Calculated properties

When gaseous LaF3 (name: lanthanum trifluoride) is calculated with binary-encounter-Bethe (BEB) theory on G0W0 levels//ωB97X-D3(BJ) (remark: not checked against measurements), the electron-impact total ionization cross section (TICS) at 15 eV is 0.464 Å², the electron-impact total ionization cross section (TICS) at 20 eV is 2.06 Å², the electron-impact total ionization cross section (TICS) at 30 eV is 4.45 Å², the electron-impact total ionization cross section (TICS) at 50 eV is 7.19 Å², the electron-impact total ionization cross section (TICS) at 70 eV is 8.29 Å² and the electron-impact total ionization cross section (TICS) at 100 eV is 8.71 Å².